Relaxed structures from a DFT study of interstitial Ge near the interface of HfO2/SiO2 on Si0.75Ge0.25(001) strained to Si

They can include metastable forms and reference structures, such as a clean host or a free molecule. Learned potentials proposed many of the starting structures, and made any amorphous part.

A periodic cell (Ge23H4Hf33O130Si100, charge +1, net moment 1 μB), relaxed in r2SCAN:
290
Lattice="10.8885 0 0 0 10.8885 0 1.0626 -0.3853 38.1647" pbc="T T T"
O 2.851 2.745 0.055
O 8.327 8.16 0.1
Si 4.025 3.874 0.228
Si 9.483 9.318 0.19
Si 1.58 1.766 0.33
Si 1.921 7.086 0.333
Si 3.992 9.493 0.307
Si 7.297 6.976 0.44
Si 7.486 1.83 0.481
Si 9.138 3.587 0.48
Si 0.197 8.172 1.533
Ge 2.772 0.105 1.618
Si 8.508 0.085 1.622
Si 5.658 2.798 1.608
Si 3.039 5.514 1.624
Ge 5.542 8.17 1.572
Ge 0.058 2.777 1.768
Ge 8.326 5.379 1.786
Ge 7.014 9.63 2.935
Si 4.281 1.411 2.96
Ge 1.536 4.231 3.015
Si 9.797 6.811 3.002
Si 1.491 9.529 3.01
Si 6.888 4.097 3.15
Si 4.306 6.802 3.101
Si 9.757 1.31 3.176
Si 5.588 0.038 4.362
Si 8.33 2.72 4.432
Ge 2.909 2.757 4.377
Si 2.896 8.201 4.379
Ge 8.365 8.171 4.356
Si 0.229 -0.03 4.49
Si 0.184 5.513 4.461
Si 5.626 5.487 4.52
Si 6.96 1.364 5.749
Si 1.568 1.38 5.817
Si 4.236 4.121 5.798
Si 9.709 4.104 5.794
Si 7.012 6.841 5.835
Si 1.552 6.86 5.771
Si 9.708 9.534 5.785
Si 4.266 9.554 5.773
Ge 5.593 2.72 7.142
Si 2.947 0.05 7.171
Ge 8.332 0.014 7.152
Si 11.077 2.743 7.171
Ge 2.888 5.492 7.18
Si 8.385 5.482 7.18
Si 5.634 8.205 7.177
Ge 11.045 8.157 7.174
Si 9.716 1.38 8.537
Ge 6.977 4.123 8.545
Ge 1.548 9.575 8.547
Si 4.274 1.378 8.591
Si 1.523 4.113 8.56
Si 4.297 6.83 8.56
Si 9.703 6.807 8.606
Si 6.986 9.544 8.574
Si 5.669 0.037 9.942
Si 11.017 0.01 9.918
Si 2.93 2.8 9.908
Ge 8.338 2.709 9.959
Si 5.613 5.473 9.952
Si 11.074 5.456 9.958
Ge 2.939 8.185 9.965
Si 8.341 8.191 9.951
Si 1.535 1.402 11.139
Si 9.682 4.121 11.295
Si 1.541 6.813 11.335
Si 6.967 6.833 11.296
Si 4.353 9.569 11.297
Si 6.981 1.35 11.405
Si 4.29 4.119 11.366
Si 9.676 9.55 11.36
Ge 2.939 0.113 12.517
Ge 11.038 2.664 12.553
Si 2.957 5.539 12.71
Ge 8.315 5.48 12.705
Si 11.076 8.186 12.69
Si 8.317 -0.019 12.806
Si 5.642 2.737 12.771
Ge 5.663 8.195 12.756
Ge 1.545 4.076 13.892
Si 1.627 9.6 13.882
Si 4.269 1.333 14.085
Si 9.751 1.321 14.073
Si 9.727 6.853 14.088
Si 6.966 4.104 14.171
Si 4.218 6.912 14.193
Ge 7.016 9.527 14.359
Si 2.624 2.506 15.239
Si 10.903 5.216 15.242
Si 0.528 0.178 15.31
Si 8.695 2.969 15.33
Si 3.239 8.769 15.36
Si 5.034 10.419 15.41
Si 5.82 5.759 15.458
Si 8.237 7.835 15.637
O 1.55 1.38 15.747
O 9.8 4.104 15.803
O 7.044 6.754 15.887
H 0.787 5.826 16.344
O 3.058 3.31 16.578
O 8.163 2.189 16.664
O 11.17 10.243 16.712
H 5.274 -0.035 16.816
O 2.451 8.641 16.824
O 5.1 5.411 16.878
O 8.882 8.071 17.131
Si 1.256 9.358 17.685
O 6.466 3.55 18.045
Si 2.586 3.378 18.125
Si 7.849 2.713 18.165
O 1.059 3.969 18.231
O 10.022 5.902 18.159
Si 5.305 4.65 18.281
Si 9.773 7.49 18.369
O 11.202 8.246 18.386
O 2.68 1.895 18.736
O 9.219 3.46 18.655
O 3.818 4.215 18.799
Si 10.495 4.482 18.808
O 1.951 10.259 18.835
O 7.439 1.498 19.123
O 5.943 5.574 19.45
Si 2.061 0.752 19.678
O 8.992 7.726 19.799
O 0.562 1.277 20.044
O 6.665 10.064 20.137
Si 7.529 0.54 20.408
O 10.725 4.729 20.379
O 9.125 0.25 20.593
O 2.925 0.562 21.026
Si 6.386 5.18 20.961
Si 10.387 1.025 21.209
O 7.831 4.525 21.233
Si 9.193 7.981 21.391
Hf 5.999 8.789 21.465
O 5.286 4.144 21.591
O 6.381 6.65 21.672
O 10.364 8.944 21.746
O 7.074 1.205 21.802
O 3.254 5.745 21.822
Hf 9.715 4.454 21.984
O 10.028 2.407 22.058
O 4.151 8.219 22.056
O 9.323 6.571 22.246
O 7.852 8.562 22.218
O 2.851 3.13 22.32
Si 3.891 4.351 22.346
O 1.55 7.685 22.309
O 11.046 0.271 22.488
Si 3.013 7.17 22.53
O 5.393 10.265 22.731
Hf 3.147 1.021 22.934
O 11.292 4.803 23.301
Hf 0.695 9.224 23.279
O 2.586 9.946 23.446
Hf 7.577 6.621 23.491
Hf 6.579 0.836 23.686
O 4.901 1.942 23.738
O 1.594 1.801 23.89
O 3.843 4.582 24.006
O 6.468 4.991 23.981
Hf 10.436 1.529 24.106
O 8.859 4.85 24.11
O 8.409 1.968 24.164
O 3.343 7.188 24.208
O 5.878 7.596 24.207
Hf 1.847 3.815 24.323
Hf 4.44 9.177 24.278
O 11.463 7.818 24.818
Hf 10.431 6.021 24.882
O 8.73 7.439 24.944
O 10.64 10.593 24.889
O 6.223 10.13 25.046
Hf 5.037 5.906 25.142
O 3.719 0.32 25.22
Hf 7.506 3.591 25.167
O 11 3.059 25.412
O 1.379 5.466 25.622
O 6.58 1.655 25.702
Hf 4.541 2.185 25.868
O 2.716 3 26.056
O 5.589 3.996 26.096
Hf 2.155 7.302 26.162
O 3.716 8.755 26.185
O 6.7 6.258 26.484
O 3.759 6.007 26.671
O 8.61 9.754 26.676
O 9.79 5.98 26.762
Hf 6.827 -0.26 26.903
Hf 8.301 7.57 26.933
Hf 10.528 10.408 26.937
O 1.461 0.762 27.013
O 1.283 9.106 27.026
O 7.997 3.74 27.064
Hf 3.027 10.459 27.055
O 9.93 1.439 27.189
Hf 0.943 2.703 27.301
O 4.69 0.884 27.514
O 6.504 8.801 27.714
Hf 6.509 4.901 28.044
O 1.935 6.882 28.228
O 9.976 7.926 28.179
O 7.268 1.116 28.345
O 10.393 3.897 28.358
Hf 8.879 2.48 28.524
O 2.241 3.778 28.48
O 4.902 3.658 28.625
Hf 3.378 5.461 28.649
O 8.027 6.15 28.707
Hf 9.959 5.84 28.895
O 5.225 6.376 29.009
O 2.778 9.693 29.022
O 10.623 10.318 29.03
Hf 0.836 8.496 29.125
Hf 5.598 1.865 29.346
O 0.929 1.851 29.515
Hf 5.782 8.309 29.54
O 7.297 3.448 29.559
O 5.413 10.456 29.814
O 3.736 1.484 30.063
Hf 2.366 2.95 30.349
O 11.066 6.925 30.279
O 9.275 1.861 30.429
O 2.906 5.104 30.547
O 7.397 8.184 30.531
Hf 10.903 0.473 30.734
Hf 3.611 10.338 30.667
O 9.54 4.642 30.893
O 0.932 9.343 31.041
O 4.42 8.442 31.053
O 5.857 2.483 31.395
Hf 7.934 3.212 31.535
O 1.953 0.831 31.764
O 1.063 3.666 31.81
Si 10.582 4.48 32.102
Si 7.726 8.39 32.095
O 3.506 3.363 32.231
O 7.103 4.905 32.248
Hf 11.175 7.847 32.276
O 9.889 0.078 32.436
O 2.401 7.188 32.429
O 9.183 7.828 32.383
O 7.468 9.934 32.477
Hf 2.509 5.157 32.609
Si 4.836 2.579 32.663
O 7.81 1.69 32.797
O 11.236 5.789 32.78
O 6.524 7.569 32.924
O 3.229 9.813 32.859
Si 8.417 0.231 33.075
Si 2.756 0.448 33.144
O 4.265 1.103 33.06
O 4.746 5.922 33.12
Hf 4.069 7.933 33.096
O 9.768 3.556 33.207
Si 6.391 5.92 33.238
O 5.44 3.302 34.002
O 11.231 8.713 34.079
O 1.931 0.735 34.47
O 2.44 5.184 34.589
O 8.277 0.054 34.706
O 7.213 5.817 34.676
Si 9.992 3.396 34.854
O 3.444 7.597 34.986
O 11.507 2.843 35.212
O 8.778 2.512 35.423
O 9.696 4.895 35.399
O 9.293 7.468 35.399
O 3.478 2.514 35.487
Si 5.101 2.764 35.513
Si 10.795 8.154 35.51
Si 1.952 1.918 35.58
Si 8.569 6.043 35.554
Si 2.448 6.447 35.587
Si 7.805 1.229 35.702
O 6.189 1.547 35.672
O 11.839 6.986 35.91
O 5.431 3.785 36.765
O 10.828 9.232 36.76
O 1.845 1.242 37.051
O 2.88 5.897 37.073
O 7.939 5.948 37.102
O 8.119 0.769 37.212
Ge 5.822 6.501 37.235
H 5.662 9.686 37.245
H 10.698 3.674 37.339
O 3.928 7.981 38.018

A periodic cell (Ge23H4Hf33O130Si100, charge +1, net moment 1 μB), relaxed in r2SCAN:
290
Lattice="10.8885 0 0 0 10.8885 0 1.0626 -0.3853 38.1647" pbc="T T T"
O 2.856 2.718 0.037
O 8.302 8.146 0.087
Si 9.454 9.296 0.202
Si 1.58 1.733 0.339
Si 4.016 3.826 0.318
Si 1.944 7.097 0.347
Si 4.039 9.437 0.322
Si 7.212 6.988 0.397
Si 7.504 1.807 0.497
Si 9.143 3.573 0.493
Si 0.186 8.155 1.527
Ge 2.803 0.077 1.594
Si 5.681 2.765 1.639
Si 3.038 5.514 1.649
Ge 5.572 8.177 1.616
Si 8.496 0.056 1.653
Ge 8.294 5.392 1.733
Ge 0.065 2.762 1.775
Si 4.277 1.389 2.974
Ge 1.532 4.218 3.031
Si 9.776 6.791 2.986
Si 1.504 9.516 2.994
Ge 6.997 9.613 2.975
Si 6.91 4.103 3.149
Si 4.328 6.806 3.113
Si 9.761 1.295 3.182
Si 5.598 0.041 4.388
Ge 2.914 2.749 4.386
Si 8.338 2.714 4.436
Si 2.899 8.192 4.381
Ge 8.376 8.167 4.365
Si 0.241 -0.045 4.486
Si 0.172 5.513 4.46
Si 5.635 5.475 4.526
Si 1.572 1.368 5.82
Si 6.963 1.371 5.763
Si 4.245 4.113 5.806
Si 9.712 4.097 5.8
Si 7.021 6.834 5.839
Si 1.55 6.854 5.771
Si 4.268 9.548 5.78
Si 9.722 9.522 5.79
Si 2.95 0.043 7.179
Ge 8.341 0.008 7.15
Ge 5.6 2.72 7.157
Si 11.081 2.734 7.173
Ge 2.89 5.487 7.179
Si 8.388 5.475 7.187
Si 5.639 8.198 7.18
Ge 11.054 8.152 7.183
Si 9.72 1.374 8.54
Si 4.279 1.372 8.597
Si 1.528 4.106 8.561
Ge 6.982 4.122 8.557
Si 4.299 6.825 8.561
Si 9.708 6.801 8.611
Si 6.993 9.539 8.573
Ge 1.553 9.57 8.556
Si 5.676 0.031 9.944
Si 11.021 0.005 9.923
Si 2.934 2.795 9.911
Ge 8.343 2.703 9.963
Si 11.08 5.449 9.96
Si 5.615 5.472 9.958
Ge 2.946 8.179 9.97
Si 8.346 8.187 9.953
Si 1.539 1.398 11.143
Si 9.688 4.116 11.298
Si 1.546 6.807 11.338
Si 6.971 6.832 11.3
Si 4.359 9.565 11.3
Si 6.986 1.344 11.408
Si 4.294 4.114 11.369
Si 9.68 9.546 11.364
Ge 2.944 0.109 12.519
Ge 11.042 2.66 12.556
Si 2.961 5.534 12.714
Ge 8.319 5.477 12.705
Si 11.081 8.182 12.692
Si 8.321 -0.023 12.81
Si 5.646 2.732 12.773
Ge 5.668 8.192 12.76
Ge 1.548 4.072 13.896
Si 1.632 9.596 13.885
Si 4.274 1.329 14.087
Si 9.756 1.318 14.076
Si 9.73 6.85 14.089
Si 6.97 4.102 14.171
Si 4.222 6.909 14.195
Ge 7.02 9.524 14.362
Si 2.627 2.501 15.24
Si 10.906 5.213 15.244
Si 0.532 0.175 15.312
Si 8.699 2.968 15.33
Si 3.243 8.765 15.362
Si 5.038 10.416 15.413
Si 5.825 5.756 15.458
Si 8.239 7.832 15.638
O 1.555 1.375 15.752
O 9.804 4.102 15.809
O 7.049 6.749 15.893
H 0.789 5.824 16.347
O 3.062 3.306 16.581
O 8.162 2.19 16.663
O 11.173 10.239 16.714
H 5.277 -0.041 16.821
O 2.456 8.637 16.829
O 5.102 5.405 16.876
O 8.886 8.071 17.133
Si 1.26 9.354 17.686
Si 2.588 3.376 18.125
O 6.466 3.546 18.056
Si 7.85 2.711 18.164
O 1.061 3.966 18.232
O 10.022 5.9 18.162
Si 5.304 4.648 18.281
Si 9.775 7.489 18.368
O 11.206 8.242 18.39
O 2.682 1.894 18.74
O 9.219 3.458 18.658
O 3.818 4.215 18.802
Si 10.496 4.48 18.806
O 1.952 10.256 18.838
O 7.445 1.491 19.119
O 5.941 5.575 19.45
Si 2.061 0.75 19.677
O 8.994 7.725 19.8
O 0.561 1.274 20.043
O 6.666 10.062 20.137
Si 7.529 0.539 20.406
O 10.726 4.727 20.379
O 9.124 0.248 20.599
O 2.923 0.562 21.027
Si 6.383 5.179 20.96
Si 10.388 1.024 21.208
O 7.829 4.526 21.236
Si 9.192 7.981 21.391
Hf 5.998 8.787 21.46
O 5.284 4.143 21.59
O 6.377 6.649 21.672
O 7.071 1.207 21.797
O 3.252 5.746 21.823
O 10.36 8.946 21.75
Hf 9.714 4.455 21.98
O 10.028 2.407 22.058
O 4.15 8.22 22.06
O 9.323 6.571 22.246
O 7.849 8.559 22.217
O 2.846 3.132 22.32
Si 3.888 4.351 22.344
O 1.548 7.686 22.309
O 11.049 0.273 22.489
Si 3.01 7.171 22.531
O 5.394 10.263 22.727
Hf 3.142 1.022 22.933
O 11.29 4.806 23.301
Hf 0.693 9.225 23.279
O 2.585 9.947 23.447
Hf 7.576 6.62 23.488
Hf 6.576 0.838 23.68
O 4.897 1.943 23.733
O 1.591 1.804 23.892
O 3.841 4.581 24.006
O 6.466 4.99 23.98
Hf 10.434 1.531 24.104
O 8.857 4.852 24.11
O 8.407 1.969 24.162
O 3.34 7.188 24.208
O 5.877 7.596 24.207
Hf 1.844 3.818 24.321
Hf 4.439 9.176 24.273
O 11.461 7.82 24.818
Hf 10.43 6.023 24.88
O 8.728 7.441 24.94
O 10.638 10.595 24.889
O 6.219 10.133 25.042
Hf 5.034 5.908 25.14
O 3.715 0.326 25.219
Hf 7.505 3.593 25.165
O 10.996 3.064 25.411
O 1.376 5.469 25.622
O 6.576 1.658 25.698
Hf 4.537 2.19 25.862
O 2.713 3.004 26.056
O 5.588 3.999 26.097
Hf 2.152 7.306 26.162
O 3.712 8.759 26.182
O 6.699 6.261 26.482
O 3.757 6.01 26.67
O 8.608 9.758 26.673
O 9.789 5.985 26.761
Hf 6.826 -0.254 26.896
Hf 8.3 7.573 26.927
Hf 10.526 10.411 26.937
O 1.456 0.767 27.014
O 1.279 9.11 27.025
Hf 3.023 10.465 27.049
O 7.996 3.743 27.062
O 9.927 1.443 27.186
Hf 0.938 2.708 27.297
O 4.684 0.893 27.511
O 6.5 8.805 27.703
Hf 6.507 4.905 28.04
O 1.931 6.885 28.229
O 9.975 7.931 28.177
O 7.265 1.12 28.34
O 10.39 3.901 28.359
Hf 8.876 2.483 28.52
O 2.236 3.779 28.481
O 4.897 3.665 28.622
Hf 3.377 5.462 28.644
O 8.025 6.154 28.706
Hf 9.958 5.847 28.893
O 5.223 6.38 29.005
O 2.768 9.7 29.017
O 10.617 10.323 29.033
Hf 0.831 8.503 29.128
Hf 5.595 1.871 29.34
O 0.921 1.853 29.52
Hf 5.787 8.313 29.528
O 7.291 3.449 29.553
O 5.41 10.462 29.803
O 3.733 1.49 30.062
Hf 2.358 2.951 30.349
O 11.062 6.932 30.281
O 9.267 1.864 30.429
O 2.904 5.105 30.544
O 7.404 8.203 30.519
Hf 10.893 0.479 30.739
Hf 3.608 10.347 30.655
O 9.536 4.648 30.898
O 4.417 8.447 31.033
O 0.923 9.354 31.046
O 5.85 2.487 31.394
Hf 7.929 3.224 31.526
O 1.95 0.846 31.766
O 1.058 3.676 31.812
Si 10.576 4.487 32.111
Si 7.726 8.417 32.083
O 3.502 3.373 32.234
O 7.078 4.918 32.203
Hf 11.173 7.856 32.282
O 2.404 7.194 32.403
O 9.184 7.866 32.384
O 9.882 0.096 32.454
O 7.458 9.96 32.461
Hf 2.501 5.168 32.593
Si 4.832 2.588 32.661
O 7.801 1.713 32.8
O 11.234 5.798 32.782
O 3.238 9.826 32.835
O 6.521 7.59 32.903
Si 8.402 0.252 33.077
Si 2.756 0.455 33.141
O 4.263 1.118 33.079
O 4.753 5.937 33.116
Hf 4.076 7.941 33.062
O 9.763 3.569 33.219
Si 6.403 5.938 33.214
O 5.432 3.306 34.013
O 11.276 8.672 34.105
O 1.935 0.725 34.472
O 2.445 5.21 34.581
O 7.266 5.817 34.616
O 8.231 0.066 34.705
Si 9.986 3.404 34.868
O 3.424 7.648 34.956
O 11.501 2.833 35.211
O 8.769 2.515 35.427
O 9.703 4.894 35.426
O 9.322 7.457 35.399
O 3.458 2.526 35.495
Si 5.072 2.758 35.509
Si 10.814 8.14 35.541
Si 1.934 1.903 35.588
Si 8.567 6.046 35.577
Si 2.462 6.481 35.561
Si 7.801 1.237 35.724
O 6.181 1.588 35.738
O 11.875 6.986 35.99
O 5.371 3.83 36.784
Ge 5.318 5.936 36.834
O 10.827 9.229 36.776
O 3.023 5.902 37.027
O 1.846 1.224 37.054
O 7.882 5.971 37.071
O 8.13 0.759 37.221
H 5.725 9.589 37.246
H 10.704 3.619 37.338
O 3.934 7.981 38.017

A periodic cell (Ge23H4Hf33O130Si100, charge +1, net moment 1 μB), relaxed in r2SCAN:
290
Lattice="10.8885 0 0 0 10.8885 0 1.0626 -0.3853 38.1647" pbc="T T T"
Si 1.529 2.045 0.18
O 8.239 8.219 0.167
Si 9.447 9.298 0.212
Si 4.032 9.51 0.268
Si 7.12 7.018 0.409
Si 7.451 1.93 0.544
Si 9.097 3.704 0.505
Si 2.044 7.114 0.483
Ge 5.028 5.03 0.775
Ge 2.849 0.336 1.438
Si 8.519 0.163 1.642
Si 0.223 8.229 1.555
Ge 5.572 8.342 1.655
Si 5.7 2.946 1.77
Ge 10.928 2.89 1.768
Ge 8.299 5.522 1.794
Si 3.075 5.69 2.01
Si 1.544 9.735 2.92
Si 4.286 1.527 2.974
Si 9.807 6.896 3.026
Ge 7.011 9.76 2.989
Ge 1.5 4.305 3.101
Si 9.766 1.419 3.19
Si 6.989 4.208 3.261
Si 4.335 7.105 3.288
Si 5.614 0.19 4.415
Ge 2.923 2.853 4.435
Ge 8.388 8.293 4.39
Si 0.267 0.093 4.482
Si 8.411 2.847 4.525
Si 0.181 5.633 4.535
Si 2.901 8.488 4.47
Si 5.667 5.636 4.569
Si 6.987 1.505 5.793
Si 4.266 4.254 5.817
Si 1.576 7.024 5.78
Si 9.749 9.651 5.791
Si 1.584 1.486 5.863
Si 9.752 4.228 5.892
Si 7.048 6.97 5.89
Si 4.297 9.752 5.87
Ge 8.36 0.126 7.178
Si 0.228 2.855 7.24
Ge 5.615 2.857 7.191
Ge 2.909 5.63 7.199
Si 5.657 8.336 7.226
Ge 11.063 8.283 7.219
Si 2.964 0.204 7.263
Si 8.403 5.606 7.25
Si 9.736 1.486 8.574
Si 1.563 4.24 8.597
Ge 6.993 4.246 8.599
Si 4.321 6.946 8.591
Ge 1.57 9.689 8.594
Si 7.018 9.662 8.611
Si 4.301 1.524 8.652
Si 9.728 6.931 8.653
Si 11.03 0.116 9.973
Si 5.693 0.151 9.982
Ge 8.352 2.811 10.007
Si 2.957 2.934 9.967
Si 5.624 5.589 10.01
Si 11.098 5.566 9.997
Ge 2.957 8.286 10.013
Si 8.361 8.305 9.999
Si 1.558 1.513 11.169
Si 9.705 4.223 11.322
Si 6.989 6.944 11.336
Si 4.38 9.668 11.326
Si 4.31 4.23 11.425
Si 1.559 6.912 11.379
Si 9.691 9.652 11.41
Si 6.999 1.449 11.45
Ge 2.955 0.209 12.551
Ge 11.055 2.761 12.596
Ge 8.332 5.574 12.745
Si 11.086 8.275 12.734
Si 5.655 2.83 12.819
Si 2.964 5.634 12.764
Ge 5.682 8.294 12.807
Si 8.325 0.073 12.856
Ge 1.555 4.166 13.941
Si 1.649 9.685 13.903
Si 4.284 1.417 14.123
Si 9.771 1.407 14.101
Si 9.74 6.936 14.131
Si 6.989 4.191 14.201
Si 4.235 6.998 14.227
Ge 7.026 9.621 14.412
Si 0.537 0.244 15.341
Si 2.624 2.574 15.276
Si 10.911 5.296 15.299
Si 8.708 3.045 15.364
Si 3.248 8.842 15.388
Si 5.829 5.827 15.495
Si 5.039 10.507 15.463
Si 8.238 7.909 15.678
O 1.553 1.446 15.784
O 9.81 4.178 15.846
O 7.039 6.835 15.924
H 0.796 5.908 16.398
O 3.064 3.365 16.615
O 8.151 2.239 16.668
O 11.166 10.279 16.72
O 2.433 8.66 16.826
H 5.274 0.056 16.869
O 5.111 5.436 16.9
O 8.885 8.124 17.168
Si 1.247 9.383 17.694
O 6.426 3.531 18.075
Si 7.828 2.721 18.184
Si 2.572 3.417 18.159
O 1.039 3.992 18.238
O 10.013 5.928 18.176
Si 5.293 4.664 18.304
Si 9.768 7.515 18.398
O 11.196 8.277 18.406
O 9.193 3.486 18.664
O 2.677 1.932 18.76
O 3.8 4.264 18.828
Si 10.474 4.502 18.825
O 1.968 10.286 18.816
O 7.449 1.473 19.111
O 5.955 5.58 19.461
Si 2.064 0.766 19.68
O 8.972 7.729 19.816
O 0.557 1.266 20.041
O 6.665 10.027 20.122
Si 7.528 0.504 20.394
O 10.713 4.732 20.392
O 9.126 0.217 20.577
O 2.934 0.538 21.013
Si 6.385 5.15 20.969
Si 10.384 0.993 21.204
O 7.823 4.478 21.223
Si 9.169 7.954 21.414
Hf 5.989 8.751 21.452
O 5.276 4.107 21.569
O 6.384 6.615 21.684
O 7.066 1.163 21.786
O 3.238 5.697 21.808
O 10.348 8.906 21.765
Hf 9.7 4.416 21.994
O 4.147 8.162 22.048
O 10.022 2.371 22.054
O 9.294 6.534 22.244
O 7.831 8.541 22.235
O 2.841 3.081 22.302
Si 3.879 4.304 22.327
O 1.54 7.636 22.3
O 11.047 0.23 22.474
Si 3.002 7.119 22.524
O 5.375 10.216 22.717
Hf 3.138 0.963 22.928
O 11.29 4.767 23.292
Hf 0.689 9.171 23.285
O 2.58 9.891 23.425
Hf 7.564 6.579 23.508
Hf 6.574 0.776 23.671
O 4.888 1.881 23.718
O 1.587 1.749 23.878
O 3.835 4.529 23.987
O 6.461 4.937 23.958
Hf 10.429 1.468 24.101
O 8.405 1.903 24.145
O 8.854 4.798 24.098
O 3.333 7.133 24.201
O 5.865 7.541 24.219
Hf 1.84 3.764 24.304
Hf 4.426 9.122 24.274
O 11.468 7.758 24.82
Hf 10.431 5.963 24.884
O 8.743 7.384 24.941
O 10.643 10.526 24.871
O 6.229 10.062 25.019
Hf 7.494 3.529 25.144
Hf 5.026 5.84 25.133
O 3.711 0.243 25.207
O 10.99 3.013 25.386
O 1.38 5.403 25.62
O 6.568 1.589 25.673
Hf 4.528 2.113 25.834
O 2.709 2.935 26.03
O 5.582 3.924 26.063
Hf 2.156 7.232 26.172
O 3.715 8.692 26.187
O 6.712 6.177 26.454
O 3.763 5.938 26.674
O 8.623 9.675 26.659
O 9.788 5.906 26.76
Hf 8.309 7.491 26.93
Hf 10.536 10.342 26.926
Hf 6.835 10.531 26.877
O 1.464 0.694 26.991
O 7.998 3.669 27.032
O 1.279 9.031 27.034
O 9.928 1.374 27.14
Hf 3.017 10.38 27.073
Hf 0.928 2.636 27.268
O 4.689 0.802 27.473
O 6.531 8.7 27.693
Hf 6.507 4.828 28.02
O 1.945 6.814 28.236
O 9.966 7.83 28.199
O 7.278 1.037 28.287
O 10.384 3.821 28.33
Hf 8.88 2.405 28.496
O 2.221 3.702 28.454
O 4.884 3.592 28.568
Hf 3.376 5.38 28.657
O 8.006 6.091 28.7
Hf 9.943 5.752 28.906
O 5.23 6.291 29.01
O 10.596 10.234 29.007
Hf 11.695 8.406 29.143
O 2.741 9.633 29.054
Hf 5.583 1.787 29.228
O 0.858 1.758 29.48
O 7.294 3.381 29.501
Hf 5.853 8.207 29.537
O 5.436 10.342 29.732
O 3.713 1.388 29.981
Hf 2.312 2.83 30.296
O 11.073 6.8 30.284
O 9.23 1.761 30.406
O 2.89 4.989 30.548
O 7.471 8.155 30.544
Hf 10.838 0.368 30.733
Hf 3.679 10.255 30.653
O 9.536 4.549 30.856
O 4.483 8.357 31.04
O 11.682 9.223 31.057
O 5.861 2.274 31.234
Hf 7.908 3.103 31.501
O 1.872 0.68 31.685
O 1.039 3.531 31.796
O 3.466 3.176 32.136
Si 10.568 4.369 32.074
Si 7.745 8.309 32.127
O 7.085 4.793 32.191
Hf 11.185 7.712 32.313
Si 4.777 2.31 32.432
O 2.443 7.012 32.408
O 9.853 0.021 32.487
O 9.199 7.747 32.454
Hf 2.519 4.999 32.612
O 7.456 9.831 32.566
O 4.182 0.823 32.786
O 7.763 1.603 32.771
O 11.258 5.647 32.779
O 3.107 9.594 32.805
O 6.505 7.459 32.87
Si 2.636 0.227 33.059
Si 8.377 0.168 33.132
O 4.773 5.769 33.111
Hf 4.108 7.781 33.054
O 9.707 3.475 33.163
Si 6.428 5.809 33.224
O 5.471 2.975 33.712
O 11.439 8.486 34.14
O 1.796 0.515 34.378
O 2.486 5.066 34.632
O 7.329 5.771 34.594
O 8.168 0.059 34.768
Si 9.95 3.336 34.812
O 3.601 7.451 35
O 11.456 2.716 35.099
O 3.413 2.217 35.192
Si 4.985 2.675 35.215
Si 1.862 1.744 35.443
O 8.721 2.499 35.406
O 9.736 4.825 35.382
O 9.485 7.352 35.409
Si 8.615 6 35.579
Si 2.63 6.319 35.621
Si 10.974 8.001 35.596
Si 7.729 1.26 35.758
O 6.121 1.645 35.763
O 4.958 4.085 35.981
O 1.201 6.904 36.128
O 10.92 9.133 36.793
O 1.792 1.197 36.969
O 7.982 6.017 37.064
O 3.214 5.683 37.174
H 5.714 9.581 37.162
O 8.043 0.862 37.285
H 10.689 3.721 37.348
Si 4.351 4.285 37.476
O 3.422 2.993 37.85
O 3.98 7.965 38.045
